Calculated properties

When trigonal ordered ZnSe0.8Te0.2 (P3m1) is calculated with Stillinger-Weber (force field), the cell volume per atom is 24 A^3/atom.